Calculated properties

r2SCAN+rVV10 run on Sb₂SeS₂ (space group C2/m, monoclinic) finished: splitting of the top two valence bands = 0.09 eV